{"formula": "GeSi", "sg": "I212121", "xc": "GGA-PBEsol", "volume [Å³/atom]": 21.3}
{"formula": "BaMgPd2Zn", "sg": "I-4m2", "xc": "r²SCAN", "c-axis resistivity–mean free path product [10⁻¹⁶ Ω m²]": 35.81}
{"formula": "B2InMn2", "sg": "Cmmm", "xc": "DFT-LDA", "volume [Å³/atom]": 9.9}
{"formula": "BrCl2Y", "sg": "P1", "xc": "BEEF-vdW", "volume [Å³/atom]": 34.4}
{"formula": "Ba2O3Sr", "sg": "Cmcm", "case": "at 3 GPa", "xc": "GGA-PBEsol", "static dielectric constant κ": 19.1}
{"formula": "CaRh2GaSi", "sg": "I4mm", "xc": "PET-OMat-S (machine-learned potential)", "K_0 [GPa]": 99}
{"formula": "Ga2O6SbSc", "sg": "Pcc2", "xc": "GGA-PBEsol", "formation energy from the elements [eV/atom]": -2.12}
{"formula": "AlNbPd2", "sg": "P4/mmm", "case": "at 2 GPa", "xc": "GGA-PBEsol", "remark": "without LO-TO splitting", "maximum zone-center phonon frequency (no LO-TO splitting) [cm⁻¹]": 321}